DFT results

1. BaZn3Ga4 (P4/mmm), neutral missing gallium atom (VGa), 32-atom cell: HSE density of states within about 0.4 eV of the Fermi level 0.363 states/eV per atom
2. PtSTe(010) slab (P2_1/m), 13.6 Å film: GGA-PBEsol work function 5.0 eV
3. Ca2Bi2SbPO8 (Cm): mBJ computed band gap 3.1 eV
4. Ni5Sn(100) slab (Cmmm), 3.7 Å film: r²SCAN density of states within about 0.2 eV of the Fermi level 1.083 states/eV per atom, spin polarisation near the Fermi level -55.07 %, largest spin moment on one atom 0.694 μB
5. ordered PbSnSe0.5Te1.5(010) slab (C2/m), 4.4 Å film: r²SCAN electron affinity 3.5 eV
6. LiC2H3O5 (P1), nitrogen-for-oxygen substitution (NO) (site 4 of 5), 1 in 20: CAM-B3LYP (remark: doubtful) computed widest gap near the Fermi level 3.893 eV
7. MoVS3Te (P-6m2), neutral sulfur antisite on the tellurium site (S_Te), 36-atom cell: r2SCAN+D3(BJ) mean outward shift of the defect site's first shell of neighbours -0.056 Å, largest shift of a host atom 0.056 Å
8. Y2HfP3 (I4/mmm): GGA-PBEsol energy of formation -1.5 eV per atom
9. La4Cu4O4SSe3 (P4mm), neutral missing copper atom (VCu), 32-atom cell, from the pure elements: MACE-MPA-0 (machine-learned potential) defect formation energy 0.1 eV
10. In8GaBi2(001) slab (Immm), 8.1 Å film: r²SCAN work function 4.2 eV
11. MnRuFeAl (R3m): GGA-PBEsol largest spin moment on one atom 2.310 μB
12. Tl2VCl5F (I4mm): r²SCAN (remark: doubtful: the cell and its end members may not have kept one structure) energy of mixing from Tl2VF6 and Tl2VCl6 in the Fm-3m structure -29.33 meV/atom
13. MgZnSc4Se8 (F-43m): HSE computed band gap 1.5 eV
14. La6NO5(010) slab (C2/m), 10.9 Å film: BEEF-vdW computed band gap 0.0 eV
15. Ba7Sr4Ca (P-3m1), lanthanum-for-strontium substitution (LaSr) (site 1 of 2), 1 in 16: r²SCAN computed gap between filled and empty levels 0.000 eV
16. ordered SrHf0.75Ti0.25O3 (P-1), neutral missing strontium atom (VSr) (8-fold site), 40-atom cell: HSE (remark: doubtful: a hybrid seldom loses a moment, so this one has probably kept a false state from its start) computed widest gap near the Fermi level 2.975 eV, computed gap between filled and empty levels 0.350 eV, net spin moment of the cell 0.000 μB, largest spin moment on one atom 0.567 μB
17. Sr5Al5Sn (P-6m2), neutral interstitial boron (B_i), 44-atom cell, from the pure elements: r²SCAN defect formation energy 1.8 eV
18. LaBi2Sb2 (Cmcm), (001) surface, 7.1 Å film: GGA-PBEsol work function 3.9 eV
19. MgTl2MnF6 (Fm-3m), sulfur-for-fluorine substitution (SF), 1 in 18: GGA-PBEsol (remark: doubtful) computed widest gap near the Fermi level 1.097 eV
20. In2Al (Fddd), neutral aluminum antisite on the indium site (AlIn) (13-fold site), 36-atom cell, In-rich: HSE (remark: doubtful: it includes the strain energy of another functional's geometry) defect formation energy 0.0 eV
21. NiGe4(101) slab (P4/nbm), 7.6 Å film: N12 (remark: doubtful) density of states within about 0.2 eV of the Fermi level 0.309 states/eV per atom
22. Sr2Ir4ZnSn3 (P-4m2): HSE density of states within about 0.4 eV of the Fermi level 0.329 states/eV per atom
23. Pd8Te (I4/mmm): GGA-PBEsol energy of formation -0.1 eV per atom
24. Sr2AgGeSi2 (Fmmm), neutral missing strontium atom (VSr) (next to 2 Ag, 2 Ge and 8 Si), 24-atom cell: r²SCAN density of states within about 0.4 eV of the Fermi level 0.316 states/eV per atom